First-principles data

C segregated at the Σ5 (310)[001] symmetric tilt grain boundary in fcc Cu, most stable interstitial site, solute coverage of 1 atom per 0.81 nm² by r2SCAN (remark: this method missed its lab check) → segregation energy from interstitial solution in bulk copper (negative when the solute is bound) -0.96 eV
O at the coincidence interface of Cu(111) with bcc Ta(110), most strongly binding interstitial site, one solute atom every 0.78 nm², supercell of 14:10 surface cells, 10.2° in-plane rotation, 3.1% and -2.7% strain on the Ta side by r2SCAN (remark: not checked against measurements; an idealized interface, with no sites tried inside the Ta) → segregation energy from interstitial solution in bulk copper (negative when the solute is bound) -4.23 eV
C at the Cu/TiN coincidence phase boundary with (111) planes facing each other and N-terminated TiN, most stable interstitial configuration, interfacial area of 0.66 nm² per solute, 4:3 surface-cell matching, rotated 30°, strains of -2.4% and -2.4% applied to TiN by r2SCAN (remark: not checked against measurements; an idealized interface, with no sites tried inside the TiN) → segregation energy from interstitial solution in bulk copper (negative when the solute is bound) -0.02 eV
interfacial O in the Cu(111)/Al2O3(0001) coincidence interface (alpha polymorph of Al2O3, Al-terminated), most stable interstitial configuration, interfacial area of 0.72 nm² per solute, 13:4 surface-cell matching, rotated 13.9°, strains of -4.2% and -4.2% applied to Al2O3 by r2SCAN (remark: not checked against measurements; an idealized interface, with no sites tried inside the Al2O3; the cell's two interfaces act on each other across the thin layer) → segregation energy from interstitial solution in bulk copper (negative when the solute is bound) -2.83 eV
C at the coincidence interface of Cu(111) with N-terminated wurtzite AlN(000-1), one solute atom per 0.72 nm², matched at 13:9 surface cells, rotated by 13.9°, AlN strained by -2.2% and -2.2% by RPBE (remark: not checked against measurements; an idealized interface, with no sites tried inside the AlN) → energy change on moving the solute from an interstitial site in bulk Cu to the most stable segregation site -0.51 eV
C at the coincidence interface of Cu(111) with Ta-terminated trigonal Ta2N(0001), one solute atom per 0.72 nm², matched at 13:9 surface cells, rotated by 13.9°, Ta2N strained by -1.2% and -1.2% by r2SCAN (remark: not checked against measurements; an idealized interface, with no sites tried inside the Ta2N) → energy change on moving the solute from an interstitial site in bulk Cu to the most stable segregation site -2.02 eV
C at the coincidence interface of Cu(111) with two sheets of graphene, one solute atom per 0.66 nm², matched at 12:13 surface cells, rotated by 16.1°, graphene strained by -1.5% and -1.5% by rev-vdW-DF2 (remark: not checked against measurements; an idealized interface, with no sites tried inside the graphene) → energy change on moving the solute from an interstitial site in bulk Cu to the most stable segregation site -0.19 eV
C segregant at the Ta-terminated Cu(111)/WC-type TaN(0001) coincidence interface, solute at an Cu site, 0.3 Å from the interface plane, 0.66 nm² of interface per solute atom, matching 4:3 surface unit cells, rotated 30°, TaN at -0.6% and -0.6% strain by r2SCAN (remark: not checked against measurements; an idealized interface, with no sites tried inside the TaN; the two sides sheared, so it depends on the coverage) → segregation energy from interstitial solution in bulk copper (negative when the solute is bound) -1.05 eV
H at the coincidence interface of Cu(111) with C-terminated 3C-SiC(-1-1-1), most stable interstitial site, one solute atom per 0.72 nm², matched at 13:9 surface cells, rotated by 13.9°, SiC strained by -1.4% and -1.4% by r2SCAN (remark: not checked against measurements; an idealized interface, with no sites tried inside the SiC) → segregation energy from interstitial solution in bulk copper (negative when the solute is bound) -0.19 eV